Computed values

CaHOF (space group Pmn2₁), (100)-oriented surface, film 8.8 angstroms in thickness by DFT-r2SCAN -> computed minimum vertical band gap 4.721 eV
Zr₂RuGe₂ (space group P4/mbm), neutral native ruthenium interstitial, 30-site supercell by DFT-r2SCAN -> density of electronic states g(E) within roughly 0.4 eV on either side of the Fermi level 0.415 states/eV per atom
Cs₂Ga₃ (space group I4/mmm) by DFT-PBEsol -> bulk modulus B 20 GPa
Sr₄Au₂N (space group I4/mmm), (100)-oriented surface, film 10.1 angstroms in thickness by DFT-r2SCAN -> electron work function 2.41 eV
YBr₃ (yttrium bromide) (space group R3̄), free-standing 2D crystal, 2 monolayers by rVV10 (remark: doubtful: the result may have an error that comes from the set-up or the analysis) -> CBM effective mass 1.09 m0
Ga3PAs2 (space group C2221), neutral As-on-Ga antisite (next to 2 As and 2 P), 24-atom cell, from the pure elements by MACE-MPA-0+D3(BJ) (machine-learned potential) -> ΔE_f 1.73 eV
Hf₂ZrRhAu₂Al₃ (space group Amm2) by rev-vdW-DF2 -> density of electronic states g(E) within roughly 0.4 eV on either side of the Fermi level 0.537 states/eV per atom
Hf₂VSnS₈ (space group P2/m), free-standing 2D crystal, 2 monolayers by r2SCAN+D3(BJ) -> largest local spin magnetic moment μ_spin 1.082 μB
La₂Ir₄GaAs₃ (space group P4̄m2), neutral arsenic monovacancy (5-fold site), 30-site supercell by DFT-r2SCAN -> average outward relaxation of the first-neighbor shell around the defect 0.001 Å, maximum host-atom displacement Δr_max 0.289 Å
Cr2TiW2N5 (space group P3m1), neutral Cr vacancy (site 1 of 2), 40-atom cell by DFT-r2SCAN (remark: doubtful) -> average outward relaxation of the first-neighbor shell around the defect 0.083 Å, maximum host-atom displacement Δr_max 0.175 Å
La₂Au (space group Pnma), gold-site nickel, 1 out of 8 by DFT-r2SCAN -> lattice parameter a 7.462 Å, b-axis length 5.160 Å, lattice parameter c 9.389 Å, mean distance between the dopant and its 7 nearest neighbours 3.023 Å, relative change in volume per atom -1.559 %
Fe₂Co₅Ni₅ (space group C2/m) by PET-OMat-S (machine-learned potential) -> formation energy -0.02 eV per atom